Within DFT-HSE06, Ti2Co3Ge in P63/mmc (remark: doubtful: it includes the strain energy of another functional's geometry) is found to have a formation energy of -0.12 eV/atom.
Within PET-OMat-S (machine-learned potential), Ta4MoWCo10 in Fmmm is found to have a formation energy of -0.13 eV/atom.
Within optB88-vdW, Zr4Pd3PtGe4 in Pm (remark: doubtful: it includes the strain energy of another functional's geometry) is found to have a formation energy of -0.90 eV/atom.
GaAlSe3 in Cmc21, orthorhombic was studied in SCAN (remark: doubtful: it includes the strain energy of another functional's geometry), where its formation energy equals -0.71 eV/atom.
Within DFT-HSE06, RhZnSb in F-43m, cubic (remark: doubtful: it includes the strain energy of another functional's geometry) is found to have a formation energy of -0.48 eV/atom.
Zr5BN4 in I4/m, tetragonal was studied in SCAN+rVV10 (remark: doubtful: it includes the strain energy of another functional's geometry), where its formation energy equals -1.81 eV/atom.
Within DFT-PBEsol, Y4AgIn in P4/mmm, tetragonal is found to have a formation energy of -0.28 eV/atom.
Within optB88-vdW, Pd3Au4 in Immm, orthorhombic (remark: doubtful: it includes the strain energy of another functional's geometry) is found to have a formation energy of -0.08 eV/atom.
Within PET-OMat-S (machine-learned potential), MgAs2P2 in P21/c is found to have a formation energy of -0.24 eV/atom.
ScZr2P in Cmcm, orthorhombic was studied in r2SCAN+SOC, where its formation energy equals -0.90 eV/atom.
Within DFT-r2SCAN, Ti13Ni2 in P-1, triclinic is found to have a formation energy of -0.09 eV/atom.
Ti3TaNb3C7 in R3m, rhombohedral was studied in PET-OMat-S (machine-learned potential), where its formation energy equals -0.72 eV/atom.
Within DFT (LDA), Ca2Pb3As3O12Cl in P63/m (remark: doubtful: it includes the strain energy of another functional's geometry) is found to have a formation energy of -2.05 eV/atom.
Within mBEEF, Au3In2Bi2 in C2/m, monoclinic (remark: doubtful: it includes the strain energy of another functional's geometry) is found to have a formation energy of -0.11 eV/atom.
La5YAg4 in P4/mmm, tetragonal was studied in DFT-HSE06 (remark: doubtful: it includes the strain energy of another functional's geometry), where its formation energy equals -0.21 eV/atom.
Within r2SCAN+SOC, ScHfP2 in R-3m, rhombohedral (remark: doubtful: it includes the strain energy of another functional's geometry) is found to have a formation energy of -1.58 eV/atom.
BeHg5Te6 in Cm, monoclinic was studied in SCAN (remark: doubtful: it includes the strain energy of another functional's geometry), where its formation energy equals -0.19 eV/atom.
Within MS-B86bl, Mg3PdZn in C2/m, monoclinic (remark: doubtful: it includes the strain energy of another functional's geometry) is found to have a formation energy of -0.34 eV/atom.
Ca2Mn2CuNiAs4 in I212121, orthorhombic was studied in PET-OMat-S (machine-learned potential), where its formation energy equals -0.49 eV/atom.
BaSr3Mg2S4Br4 in Amm2 was studied in DFT-HSE06, where its formation energy equals -2.06 eV/atom.
Zn4P2Sb3As3 in P1, triclinic was studied in SG4 (remark: doubtful: it includes the strain energy of another functional's geometry), where its formation energy equals 0.08 eV/atom.
Within DFT-r2SCAN, MgHfPt2SbAs in Fdd2, orthorhombic is found to have a formation energy of -0.93 eV/atom.
Within rev-vdW-DF2, Mg2Rh3In in P4/mmm (remark: doubtful: it includes the strain energy of another functional's geometry) is found to have a formation energy of -0.43 eV/atom.
Within OFR2, CaCuPtGe2 in I-4m2, tetragonal (remark: doubtful: it includes the strain energy of another functional's geometry) is found to have a formation energy of -0.57 eV/atom.
Within PET-OMAD-S (machine-learned potential), Ge4Te3Se in R-3m, rhombohedral (remark: doubtful: it includes the strain energy of another functional's geometry) is found to have a formation energy of -0.10 eV/atom.
Within DFT-r2SCAN, Ti4MoIr3 in I4/mmm, tetragonal is found to have a formation energy of -0.87 eV/atom.
Within BLYP, SrCaIrPtSn4 in Amm2, orthorhombic is found to have a formation energy of -0.58 eV/atom.
Ti2Ta3Si4 in P21/c, monoclinic was studied in DFT-PBEsol, where its formation energy equals -0.72 eV/atom.
Within PET-OMat-S (machine-learned potential), TaAs2 in I4/mmm is found to have a formation energy of -0.23 eV/atom.
Within MACE-MPA-0 (machine-learned potential), MgCdTaPd9 in I4/mmm is found to have a formation energy of -0.45 eV/atom.
Within DFT-r2SCAN, BaRu2O6 in P-31m, trigonal is found to have a formation energy of -1.59 eV/atom.
Within DFT-HSE06, Nb2Te in C2/m, monoclinic (remark: doubtful: it includes the strain energy of another functional's geometry) is found to have a formation energy of -0.39 eV/atom.